Computed values

CrAu4 (space group I4/m); r2SCAN; calculated VBM–CBM gap 0.00 eV